Q: What does transition-state theory with Eckart tunneling on r2SCAN-D4//ωB97X-D3(BJ) give for the gas-phase oxygen transfer Ir(Me-amd)(CO) + N2O → IrO(Me-amd)(CO) + N2 (Me-amd: N,N'-dimethylacetamidinate) (remark: the same calculation in ωB97M-V missed its lab check on rates; needs a change of spin, so may be far slower; strong spin-orbit coupling is left out; a far lower saddle may exist)?
A: The log10 of the rate constant in cm³ molecule⁻¹ s⁻¹ (100 °C, singlet path, high-pressure limit) is -10.6, the log10 of the rate constant in cm³ molecule⁻¹ s⁻¹ (200 °C, singlet path, high-pressure limit) is -11.4, the log10 of the rate constant in cm³ molecule⁻¹ s⁻¹ (300 °C, singlet path, high-pressure limit) is -11.9 and the log10 of the rate constant in cm³ molecule⁻¹ s⁻¹ (400 °C, singlet path, high-pressure limit) is -12.3.

Task: estimate the LAK on r2SCAN geometries result for an O atom (bonded to 2 In and 2 Zn; 2.93 Å from the defect) at interstitial H (charge +1; as a hydroxyl; nearest metals Zn at 2.3 Å, Zn at 2.3 Å, Zn at 2.6 Å, In at 2.6 Å and In at 2.8 Å) in amorphous In-Zn mixed oxide with a molar In-to-Zn ratio of 1:1 (remark: such values missed their lab check; a learned potential made the glass).
Answer: quadrupole coupling C_Q of ¹⁷O 2.53 MHz

Task: estimate the DFT-HSE06 result for a V_O-Al_Ge pair in α-quartz GeO2 (in its lowest form at each charge) (remark: the supercell may bias an open shell's anisotropy; not checked against measurements).
Answer: change in formation energy at a hydrostatic volume change of -1.5% (charge 0) 10 meV, change in formation energy at a hydrostatic volume change of +1.5% (charge 0) -14 meV, change in formation energy at -2% biaxial strain in the (001) plane (charge 0) 30 meV, change in formation energy at +2% biaxial strain in the (001) plane (charge 0) -54 meV, change in formation energy at -1% strain under uniaxial stress along [100] in the most favourable orientation (charge 0) -24 meV and change in formation energy at +1% strain under uniaxial stress along [100] in the most favourable orientation (charge 0) -39 meV

Task: estimate the optB88-vdW//rev-vdW-DF2 result for atomic hydrogen adsorbed on ruthenium (0001) with hydrogen preadsorbed at 9.8 atoms/nm² (1.02 nm² cell) (remark: the same calculation in rev-vdW-DF2 missed its lab check on clean surfaces).
Answer: formation energy (against H2(g)) -0.46 eV and change in adsorption energy from the clean surface (positive if weaker) 0.09 eV

Task: estimate the r2SCAN+rVV10 result for the reaction Si-O + H2 → Si-H + H-O of one molecule with one Si-O bond in amorphous SiOₓ with x = 1.5 (modelled as Si44O66) (at one 1.66 Å bond picked for a low transition state, with the attacked Si bonded to 2 O and 2 Si, and the leaving O to 2 Si at an angle of 147° to the bond, before the molecule comes) (remark: the glass is a bond-switching model).
Answer: Bader charge of the attacked Si 1.79 e and Bader charge of the leaving O -1.64 e

Q: What does DFT-r2SCAN give for Si3Ge:Ga (P-4m2, [Ga] = 2.5×10²⁰ cm⁻³, 0.694% of Si sites) (ordered alloy, periodic array of neutral dopants, site beside 2 Si and 2 Ge, at the undoped r2SCAN lattice, site symmetry mm2, no spin-orbit coupling) (remark: the same calculation in HSE06 missed its lab check; another form is close in energy, and other methods may prefer it)?
A: The optical effective mass of the holes is 0.323 m_e and the unscreened plasma energy is 1.04 eV.

Q: What does DD-PBE0 on HSE06 geometries give for O on As's site next to Si on Ga's site in zinc-blende GaAs in F-43m (charge +1, spin 1/2, about C1 symmetry, nucleus: Ga with 3 As at 2.45 to 2.48 Å, with the most spin) (remark: this charge is never the stable one; the isotropic part lacks core polarization)?
A: The isotropic ⁶⁹Ga hyperfine coupling a is 1467 MHz and the axial ⁶⁹Ga hyperfine coupling b (A∥ = a + 2b) is 68.0 MHz.

Task: estimate the PBE0-D3(BJ) on r2SCAN+rVV10 geometries result for one Ar atom in non-crystalline Hf2Si2O5N2 (at one cell's bottleneck, in a ring of 1 Hf, 5 Si, 4 N and 2 O atoms, centred 2.06 Å from the nearest atom of the undisturbed glass, closest contact Ar to O 2.43 Å) (remark: not checked against measurements; a learned potential made the glass).
Answer: barrier to permeation (highest point of the easiest path through the glass, relative to the free gas) 2.99 eV